Computed values

monoclinic ordered AlP0.8As0.2 (Cm, no. 8) by HISS → theoretical smallest direct gap 2.842 eV
monoclinic VTi5C3N3 (Pm, no. 6), neutral vacancy on the N sublattice (v_N) (next to 5 Ti and 1 V), pure-element reservoirs, 24-atom supercell by GGA-PBEsol → defect formation energy 2.4 eV
Hf2Ni2Au (P4/mbm) by r²SCAN → density of states within about 0.2 eV of the Fermi level 0.503 states/eV per atom
HfPtS4 (P-3m1), neutral S vacancy (next to 3 Hf), 24-atom cell by TASK (remark: doubtful) → theoretical widest gap near the Fermi level 0.534 eV
rhombohedral Ag6AsPO8 (R3, no. 146) by PBEsol+D3 → theoretical band gap 0.3 eV
Y2CN2O2 (P-3m1), (11-20) surface, 9.2 Å film by HSE → mean distance to the nearest neighbour 1.762 Å, distance between the film's outermost nuclei 7.386 Å, shortest distance between two atoms 1.222 Å
tetragonal Ga2AgSc2 (P4/mbm, no. 127), neutral vacancy on the Sc sublattice (V_Sc), cell size N_atoms = 30 by MS0 → density of states within about 0.4 eV of the Fermi level 0.627 states/eV per atom
Mo (Im-3m), Sr substituting for Mo, 1.85% Sr by WC → density of states within about 0.4 eV of the Fermi level 0.658 states/eV per atom